Simulation summary

Compound, Case, Functional, Remark, Result
"Ni–Hg pair (neutral atoms, isolated)", "pair energy minus the sum of the isolated-atom energies, lowest state found", scalar-relativistic CCSD(T), not checked against measurements, two-body interaction energy at 0.8 Å separation 465.3 eV; two-body interaction energy at 0.9 Å separation 285.0 eV; two-body interaction energy at 1 Å separation 179.9 eV; two-body interaction energy at 1.1 Å separation 115.6 eV; two-body interaction energy at 1.2 Å separation 74.76 eV; two-body interaction energy at 1.3 Å separation 48.23 eV
"Tc–Te pair (neutral atoms, isolated)", "pair energy minus the sum of the isolated-atom energies, lowest state found", scalar-relativistic CCSD(T), "not checked against measurements; less sure, as one determinant describes the pair poorly", two-body interaction energy at 1.4 Å separation 49.22 eV
an isolated pair of neutral Li and Fe atoms, "lowest electronic state found, relative to the separate atoms", scalar-relativistic ωB97M-V, not checked against measurements, two-body interaction energy at 0.07 Å separation 9740.3 eV; two-body interaction energy at 0.1 Å separation 5735.1 eV; two-body interaction energy at 0.125 Å separation 4028.3 eV; two-body interaction energy at 0.15 Å separation 2969.3 eV; two-body interaction energy at 0.2 Å separation 1744.9 eV; two-body interaction energy at 0.25 Å separation 1086.2 eV
"He–Mn pair (neutral atoms, isolated)", "pair energy minus the sum of the isolated-atom energies, lowest state found", scalar-relativistic r²SCAN, not checked against measurements, two-body interaction energy at 2 Å separation 0.659 eV; two-body interaction energy at 2.2 Å separation 0.458 eV; two-body interaction energy at 2.4 Å separation 0.317 eV; two-body interaction energy at 2.6 Å separation 0.217 eV; two-body interaction energy at 2.8 Å separation 0.146 eV; two-body interaction energy at 3 Å separation 0.096 eV
an isolated pair of neutral Ga and Zr atoms, "lowest electronic state found, relative to the separate atoms", scalar-relativistic PBE0, not checked against measurements, two-body interaction energy at 0.3 Å separation 7952.0 eV; two-body interaction energy at 0.35 Å separation 5357.8 eV; two-body interaction energy at 0.4 Å separation 3720.5 eV; two-body interaction energy at 0.45 Å separation 2650.6 eV; two-body interaction energy at 0.5 Å separation 1951.2 eV; two-body interaction energy at 0.6 Å separation 1068.3 eV
"C–Cs pair (neutral atoms, isolated)", "pair energy minus the sum of the isolated-atom energies, lowest state found", scalar-relativistic ωB97M-V, not checked against measurements, two-body interaction energy at 1.6 Å separation 4.122 eV; two-body interaction energy at 1.8 Å separation 1.172 eV; two-body interaction energy at 2 Å separation -0.231 eV; two-body interaction energy at 2.2 Å separation -1.446 eV
an isolated pair of neutral Co and As atoms, "lowest electronic state found, relative to the separate atoms", scalar-relativistic PBE0, not checked against measurements, two-body interaction energy at 1.2 Å separation 36.33 eV; two-body interaction energy at 1.3 Å separation 21.94 eV; two-body interaction energy at 1.4 Å separation 12.91 eV; two-body interaction energy at 1.5 Å separation 7.281 eV; two-body interaction energy at 1.6 Å separation 3.573 eV; two-body interaction energy at 1.8 Å separation -0.184 eV
"Rb–Lu pair (neutral atoms, isolated)", "pair energy minus the sum of the isolated-atom energies, lowest state found", scalar-relativistic MP2, not checked against measurements, two-body interaction energy at 1 Å separation 216.6 eV; two-body interaction energy at 1.1 Å separation 142.3 eV; two-body interaction energy at 1.2 Å separation 94.42 eV; two-body interaction energy at 1.3 Å separation 63.91 eV; two-body interaction energy at 1.4 Å separation 44.14 eV; two-body interaction energy at 1.5 Å separation 31.03 eV